Calculated properties

1. orthorhombic LaZn$_{4}$ (space group Cmcm), r2SCAN-optimized geometry with lattice parameters c < a < b: LAK + Boltzmann transport with a constant mean free path (remark: the same calculation in r2SCAN missed its lab check) ordinary low-field Hall coefficient R$_{H}$ for B ∥ a at 295 K (negative for electrons) 1.06 ×10⁻¹⁰ m³/C, low-field ordinary Hall constant at 295 K for a field applied along the b direction (positive if hole-like) -1.04 ×10⁻¹⁰ m³/C, normal Hall coefficient at 295 K in a weak magnetic field parallel to c (negative for n-type conduction) -0.059 ×10⁻¹⁰ m³/C, 295 K ordinary Hall coeff. (low field, avg. over directions, − for electrons, + for holes) -0.013 ×10⁻¹⁰ m³/C
2. orthorhombic B$_{6}$Ta$_{5}$ (space group Cmmm), r2SCAN-relaxed structure, a < c < b: HSE06 + Boltzmann transport with a constant relaxation time (remark: the same calculation in r2SCAN missed its lab check on Hall coefficients for a constant mean free path) ordinary low-field Hall coefficient R$_{H}$ for B ∥ a at 295 K (negative for electrons) -6.50 ×10⁻¹⁰ m³/C, low-field ordinary Hall constant at 295 K for a field applied along the b direction (positive if hole-like) -2.86 ×10⁻¹⁰ m³/C, normal Hall coefficient at 295 K in a weak magnetic field parallel to c (negative for n-type conduction) -1.19 ×10⁻¹⁰ m³/C, 295 K ordinary Hall coeff. (low field, avg. over directions, − for electrons, + for holes) -3.52 ×10⁻¹⁰ m³/C
3. tetragonal GaHf$_{2}$ (space group I4/mcm), r2SCAN-relaxed structure: r²SCAN+SOC + Boltzmann transport with a constant mean free path (remark: the same calculation in r2SCAN missed its lab check) ordinary low-field Hall coefficient R$_{H}$ for B ∥ a at 295 K (negative for electrons) 0.256 ×10⁻¹⁰ m³/C, normal Hall coefficient at 295 K in a weak magnetic field parallel to c (negative for n-type conduction) 5.70 ×10⁻¹⁰ m³/C, 295 K ordinary Hall coeff. (low field, avg. over directions, − for electrons, + for holes) 2.07 ×10⁻¹⁰ m³/C
4. hexagonal GaHfPt (space group P$\bar{6}$2c), r2SCAN-relaxed structure: r²SCAN + Boltzmann transport with a constant mean free path (remark: this method missed its lab check; a component's sign depends on the scattering that is assumed; so anisotropic that a polycrystal's value can lie far from the mean) ordinary low-field Hall coefficient R$_{H}$ for B ∥ a at 295 K (negative for electrons) -3.69 ×10⁻¹⁰ m³/C, normal Hall coefficient at 295 K in a weak magnetic field parallel to c (negative for n-type conduction) -10.5 ×10⁻¹⁰ m³/C, 295 K ordinary Hall coeff. (low field, avg. over directions, − for electrons, + for holes) -5.96 ×10⁻¹⁰ m³/C
5. tetragonal MgPPd$_{5}$ (space group P4/mmm), r2SCAN-relaxed structure: HSE06 + Boltzmann transport with a constant relaxation time (remark: the same calculation in r2SCAN missed its lab check on Hall coefficients for a constant mean free path; the mean Hall coefficient's sign depends on the scattering that is assumed) ordinary low-field Hall coefficient R$_{H}$ for B ∥ a at 295 K (negative for electrons) 0.967 ×10⁻¹⁰ m³/C, normal Hall coefficient at 295 K in a weak magnetic field parallel to c (negative for n-type conduction) -2.95 ×10⁻¹⁰ m³/C, 295 K ordinary Hall coeff. (low field, avg. over directions, − for electrons, + for holes) -0.339 ×10⁻¹⁰ m³/C
6. orthorhombic Pb$_{5}$Rh$_{4}$ (space group Fmmm), structure optimized with r2SCAN, axes chosen so that c > b > a: r²SCAN+SOC + Boltzmann transport with a constant relaxation time (remark: the same calculation in r2SCAN missed its lab check on Hall coefficients for a constant mean free path; a component's sign depends on the scattering that is assumed) ordinary low-field Hall coefficient R$_{H}$ for B ∥ a at 295 K (negative for electrons) 3.75 ×10⁻¹⁰ m³/C, low-field ordinary Hall constant at 295 K for a field applied along the b direction (positive if hole-like) 4.04 ×10⁻¹⁰ m³/C, normal Hall coefficient at 295 K in a weak magnetic field parallel to c (negative for n-type conduction) 4.05 ×10⁻¹⁰ m³/C, 295 K ordinary Hall coeff. (low field, avg. over directions, − for electrons, + for holes) 3.94 ×10⁻¹⁰ m³/C
7. orthorhombic Al$_{2}$NiY (space group Cmcm), r2SCAN-relaxed structure, a < c < b: PBEsol + Boltzmann transport with a constant mean free path (remark: the same calculation in r2SCAN missed its lab check; a component's sign depends on the scattering that is assumed; so anisotropic that a polycrystal's value can lie far from the mean) ordinary low-field Hall coefficient R$_{H}$ for B ∥ a at 295 K (negative for electrons) -0.825 ×10⁻¹⁰ m³/C, low-field ordinary Hall constant at 295 K for a field applied along the b direction (positive if hole-like) 4.72 ×10⁻¹⁰ m³/C, normal Hall coefficient at 295 K in a weak magnetic field parallel to c (negative for n-type conduction) 3.10 ×10⁻¹⁰ m³/C, 295 K ordinary Hall coeff. (low field, avg. over directions, − for electrons, + for holes) 2.33 ×10⁻¹⁰ m³/C
8. fluorite-type nickel disilicide, r2SCAN-relaxed structure: LAK + Boltzmann transport with a constant mean free path (remark: the same calculation in r2SCAN missed its lab check; the mean Hall coefficient's sign depends on the scattering that is assumed) ordinary low-field Hall coefficient R$_{H}$ at 295 K (negative for electrons) -0.719 ×10⁻¹⁰ m³/C
9. monoclinic Ga$_{2}$La$_{3}$Ni$_{4}$ (space group C2/m), relaxed using the r2SCAN functional, b the shortest axis and a the longest: HSE06 + Boltzmann transport with a constant relaxation time (remark: the same calculation in r2SCAN missed its lab check on Hall coefficients for a constant mean free path) 295 K ordinary Hall coeff. (low field, avg. over directions, − for electrons, + for holes) 1.94 ×10⁻¹⁰ m³/C
10. OsAl (space group Pm-3m), r2SCAN structure: PBEsol + Boltzmann transport with a constant relaxation time (remark: the same calculation in r2SCAN missed its lab check on Hall coefficients for a constant mean free path) ordinary low-field Hall coefficient R$_{H}$ at 295 K (negative for electrons) 1.49 ×10⁻¹⁰ m³/C
11. monoclinic Pt$_{3}$Ta (space group P2$_{1}$/m), structure optimized with r2SCAN, axes chosen so that c > b > a: r²SCAN + Boltzmann transport with a constant relaxation time (remark: this method missed its lab check on Hall coefficients for a constant mean free path; a component's sign depends on the scattering that is assumed; so anisotropic that a polycrystal's value can lie far from the mean) 295 K ordinary Hall coeff. (low field, avg. over directions, − for electrons, + for holes) -0.311 ×10⁻¹⁰ m³/C
12. hexagonal B$_{4}$HfIr$_{3}$ (space group P6$_{3}$/m), r2SCAN-relaxed structure: r²SCAN + Boltzmann transport with a constant mean free path (remark: this method missed its lab check; so anisotropic that a polycrystal's value can lie far from the mean) ordinary low-field Hall coefficient R$_{H}$ for B ∥ a at 295 K (negative for electrons) -6.98 ×10⁻¹⁰ m³/C, normal Hall coefficient at 295 K in a weak magnetic field parallel to c (negative for n-type conduction) 0.357 ×10⁻¹⁰ m³/C, 295 K ordinary Hall coeff. (low field, avg. over directions, − for electrons, + for holes) -4.54 ×10⁻¹⁰ m³/C
13. triclinic Cu$_{2}$Mo$_{3}$Se$_{4}$ (space group P$\bar{1}$), structure optimized with r2SCAN, axes chosen so that c > b > a: r²SCAN + Boltzmann transport with a constant relaxation time (remark: this method missed its lab check on Hall coefficients for a constant mean free path; the mean Hall coefficient's sign depends on the scattering that is assumed; so anisotropic that a polycrystal's value can lie far from the mean) 295 K ordinary Hall coeff. (low field, avg. over directions, − for electrons, + for holes) -15.9 ×10⁻¹⁰ m³/C
14. hexagonal Hf$_{5}$Sn$_{3}$ (space group P6$_{3}$/mcm), r2SCAN-relaxed structure: PBEsol + Boltzmann transport with a constant relaxation time (remark: the same calculation in r2SCAN missed its lab check on Hall coefficients for a constant mean free path) ordinary low-field Hall coefficient R$_{H}$ for B ∥ a at 295 K (negative for electrons) -1.45 ×10⁻¹⁰ m³/C, normal Hall coefficient at 295 K in a weak magnetic field parallel to c (negative for n-type conduction) 12.0 ×10⁻¹⁰ m³/C, 295 K ordinary Hall coeff. (low field, avg. over directions, − for electrons, + for holes) 3.02 ×10⁻¹⁰ m³/C
15. rhombohedral strontium subnitride (Sr$_{2}$N) (space group R$\bar{3}$m), r2SCAN-relaxed structure: HSE06 + Boltzmann transport with a constant relaxation time (remark: the same calculation in r2SCAN missed its lab check on Hall coefficients for a constant mean free path; without dispersion, so weakly bound layers or chains may lie too far apart; so anisotropic that a polycrystal's value can lie far from the mean) ordinary low-field Hall coefficient R$_{H}$ for B ∥ a at 295 K (negative for electrons) -7.74 ×10⁻¹⁰ m³/C, normal Hall coefficient at 295 K in a weak magnetic field parallel to c (negative for n-type conduction) -5.75 ×10⁻¹⁰ m³/C, 295 K ordinary Hall coeff. (low field, avg. over directions, − for electrons, + for holes) -7.08 ×10⁻¹⁰ m³/C
16. CrB-type CaSi (space group Cmcm), axes c < a < b: PBEsol + Boltzmann transport with electron-phonon scattering (remark: the same calculation in r2SCAN missed its lab check on Hall coefficients for a constant mean free path; so anisotropic that a polycrystal's value can lie far from the mean) ordinary low-field Hall coefficient R$_{H}$ for B ∥ a at 295 K (negative for electrons) -9.86 ×10⁻¹⁰ m³/C, low-field ordinary Hall constant at 295 K for a field applied along the b direction (positive if hole-like) 6.34 ×10⁻¹⁰ m³/C, normal Hall coefficient at 295 K in a weak magnetic field parallel to c (negative for n-type conduction) 0.085 ×10⁻¹⁰ m³/C, 295 K ordinary Hall coeff. (low field, avg. over directions, − for electrons, + for holes) -1.14 ×10⁻¹⁰ m³/C, phonon-limited Hall mobility at 295 K from direction-averaged transport coefficients 3.7 cm²/(V s)